When Cs5PtSb2 in R-3m is calculated with r2SCAN+rVV10, the nearest-neighbour Pt–Sb distance is 2.58 Å, the nearest-neighbour Cs–Pt distance is 3.73 Å, the nearest-neighbour Cs–Sb distance is 3.74 Å and the first-neighbor distance r(Cs–Cs) is 3.92 Å. When Na2Li2MoO4 in P-1 is calculated with r2SCAN+U shifted to the HSE06 gap, the theoretical onset–gap separation (E_onset − E_gap) is 0.97 eV, the direct absorption onset at α = 10 μm⁻¹ is 4.01 eV, the α at 589 nm (direct transitions only) is 0.76 per μm and the ideal solar cell efficiency for a 0.5 μm thick absorber with direct absorption only is 9.4 %. We ran r²SCAN on Tl2BaCr2O8 in R-3m and found that its K0 is 43 GPa. We ran r²SCAN on MgIr4 in I4/m and found that its real part of the dielectric constant at a wavelength of 633 nm is -1.9 and its absorptive part ε2 of the complex permittivity for 633 nm light is 46. When Zn5Te4S in Imm2 is calculated with r2SCAN+rVV10 shifted to the HSE06 gap, the refractive index along the a axis at 589 nm is 2.93, the RI at 589 nm (along b) is 2.95 and the real part of the refractive index for E ∥ c at 589 nm is 2.94. When Ga in Cmcm is calculated with r²SCAN, the Ga 4s orbital occupancy per atom is 1.1, the DOS-weighted average of E − EF over occupied Ga 4s states is -5.74 eV, the Ga 4p orbital occupancy per atom is 1.8 and the DOS-weighted average of E − EF over occupied Ga 4p states is -4.24 eV. When Rb5CuAs2 in P63/mmc is calculated with r2SCAN+rVV10 shifted to the HSE06 gap, the refractive index at 589 nm (E ⊥ c) is 2.74 and the real part of the refractive index for E ∥ c at 589 nm is 4.02. We ran r²SCAN on TbWC2 in Pnma and found that its nearest-neighbour W–C distance is 2.03 Å and its nearest-neighbour Tb–C distance is 2.47 Å. We ran r²SCAN on Cu2SnGeAs4 in I-4 and found that its density of electronic states at εF is 0.53 per eV per atom. When TiVRhGa in F-43m is calculated with r²SCAN, the μ0M is 0.61 T. We ran r²SCAN on Cu2Au3 in I4/mmm and found that its unscreened free-electron (Drude) plasma energy is 8.42 eV, its smallest principal Drude plasma energy ħω_p is 7.81 eV, its −ε′/ε″ (633 nm) is 1.3, its solar absorptivity of the opaque material is 22 %, its luminous transmittance T_lum for a 10 nm thin film is 42 % and its hyperbolic bandwidth is 0.00 eV. When Ca2SnS in R-3m is calculated with r2SCAN+rVV10, the Sn 5s orbital occupancy per atom is 1.8, the DOS-weighted average of E − EF over occupied Sn 5s states is -6.82 eV, the Sn 5p orbital occupancy per atom is 3.4, the DOS-weighted average of E − EF over occupied Sn 5p states is -1.46 eV, the S 3p orbital occupancy per atom is 5.4 and the DOS-weighted average of E − EF over occupied S 3p states is -3.93 eV. We ran r²SCAN on BiSc2IrO8 in Cmmm and found that its magnetization M is 0.0 μB/atom. When CrMn3Ga2C2 in P3m1 is calculated with r²SCAN, the density of electronic states at εF is 0.33 per eV per atom. When Ti2MoFe in Pmma is calculated with r²SCAN, the magnetization M is 0.0 μB/atom. We ran r²SCAN on Mg2Ni3Ge in P63/mmc and found that its hyperbolic bandwidth is 0.00 eV and its mean imaginary part of the interband dielectric function from 800 to 2500 nm is 54.